First-principles data

r²SCAN gives AlCoMnNb in F-43m, No. 216 a volume of 12.9 Å³ per atom.